Calculated properties

HCN on Al-terminated NiAl(100)
functional: rev-vdW-DF2
shortest bond from adsorbate C to surface Al: 2.03 Å
shortest bond from adsorbate N to surface Al: 1.86 Å
C-H bond length within the adsorbate: 1.10 Å
C-N bond length within the adsorbate: 1.48 Å

monoclinic HfO2 (space group P21/c), Na on Hf's site, charge -3
functional: PBEsol (partly with r2SCAN force constants) + T-matrix
remark: not checked against measurements; the defect's scattering is probably a little low; a charged defect's resonance can depend on the cell's size; the host's anharmonic force constants fit less well than usual
lowest resonant phonon-scattering frequency (sharp or broad, from the scattering phase shifts): 4.3 THz

α-cristobalite SiO2(101) with 4.9 single silanols per nm², surface O atom (bonded to H and Si, and to Mg of the adsorbate; donating an H bond to O; 0.1 Å below the adsorbate-free surface's top heavy atom) beside intact adsorbed bis(N,N'-diisopropylacetamidinato)magnesium, coverage 0.61 per nm²
functional: PBEsol ΔSCF on r2SCAN+rVV10 geometries
remark: its lab check passed, but had no case like this; at best metastable, as a reacted form is lower
core-level O 1s binding energy (from the vacuum level of the adsorbate-free surface, calibrated to one measured line): 538.54 eV
core-level O 1s binding-energy shift (relative to the substrate's own line): 0.60 eV

clean (2×1)-reconstructed Si₀.₅Ge₀.₅(001) under −2.0% epitaxial strain, matched to Si, reaction BH3(g) → BH2* + H* (dissociative adsorption; BH2 goes to the Ge atom and H to the Si atom) at the two atoms of one dimer (bare Si and bare Ge), lateral cell area of 2.36 nm²
functional: HSE06-D3(BJ)//r2SCAN+rVV10
remark: r2SCAN+rVV10 missed its lab check on barriers; one random arrangement of the alloy; other bonds change too
reverse barrier: 0.20 eV

wurtzite Al0.67Sc0.33N with Zn on 4.17% of the cation sites and O on 4.17% of the anion sites, stress-free, one quasi-random Al30Sc16Zn2N46O2 cell, uniform polarization reversal through the layered hexagonal structure
functional: DFT (PBEsol)
remark: the same calculation in r2SCAN+rVV10 missed its lab check; real films switch at far lower fields
intrinsic coercive field from the path's steepest slope (forward): 8.7 MV/cm
intrinsic coercive field from the path's steepest slope (backward): 8.8 MV/cm

ALD surface step CH₃CH₂OH* + O* → CH₃CH₂O* + OH* on Ru(0001) with 9.8 nm⁻² of preadsorbed O, lateral cell area: 1.02 nm²
functional: optB88-vdW//rev-vdW-DF2
remark: not checked against measurements
reaction energy (each species adsorbed separately): 0.22 eV

Cu (space group Fm3̄m, #225), decohesion at a (111) layer of sulfur atoms substituting for copper, sulfur sheet concentration 9.04/nm², equivalent to 1 in every 2 primitive planar cells, neutral supercell, split at an interlayer distance of 2.06 Å
functional: DFT (r2SCAN)
remark: this method missed its lab check
change in the relaxed work of separation per S atom (its segregation energy from the crystal to the new surface, negative if it embrittles): -1.33 eV
relative change in the relaxed work of separation (from the pure crystal's): -61.2 %

S diffusion along the coincidence interface of Ir(111) with N-terminated WC-type TaN(0001), matched at 16:13 surface cells, rotated by 13.9°, TaN strained by 2.7% and 2.7%
functional: DFT (PBEsol)
remark: the same calculation in r2SCAN missed its lab check; an idealized interface
segregation energy from its most stable site in bulk Ir (negative if bound): -2.48 eV

2-atom Ir cluster on bare NiSi(010), in the setting Pnma, whose b is the shortest axis, minimum-energy geometry found, adsorbate–surface reaction allowed
functional: r2SCAN+rVV10
remark: may include a change of the surface itself; it reacts with the surface, and a lower structure may well be missing; the thin slab distorts; the surface is metastable, as it has a lower form
net Bader charge on the cluster: -3.34 e

Ni (space group Fm3̄m, #225), Pᵢ defect, ferromagnetic, p(P2) = 1 bar, assuming no compound formation
functional: r2SCAN on rescaled RPBE geometries
remark: not checked against measurements; this functional tends to overestimate metals' moments
log10 of the solubility in P atoms per host atom (100 °C): -16.9
log10 of the solubility in P atoms per host atom (400 °C): -11.6
log10 of the solubility in P atoms per host atom (800 °C): -9.1

Si(110) surface with all other sites capped by H, band of the Si-H stretch of SiH bonded to three Si (2 modes per cell) beside the reacting site before the step AsH3(g) → AsH2* + H* (at two bonded surface atoms (bare Ge and bare Ge)), A_cell = 1.3 nm²
functional: r2SCAN+rVV10
mean length of the stretching bonds: 1.496 Å
Cartesian force constant between the bond's two atoms (along the bond): 15.7 eV/Å²

the gas-phase oxidative addition Ir(hfac)(CO)2 + CH4 → IrH(hfac)(CH3)(CO)2, hfac: hexafluoroacetylacetonate
functional: r2SCAN-D4//ωB97X-D3(BJ)
remark: the same calculation in ωB97M-V missed its lab check on transition metals' reaction enthalpies
reaction enthalpy at 298 K: 44.1 kJ/mol